DFT results

crystal; symmetry; case; functional; integrated spin magnetization in the atom's Voronoi volume [electrons]; s-orbital spin population in the atom's PAW sphere [electrons]; spin-up minus spin-down p occupation in the atom's PAW sphere [electrons]; d-orbital spin population in the atom's PAW sphere [electrons]
diamond cubic Si; Fd-3m; substitutional nitrogen, charge 0, spin 1/2, about C3v symmetry, nucleus: Si with 3 Si at 2.32 Å, with the most spin; hybrid DFT (HSE06); 0.552; 0.029; 0.190; -0.002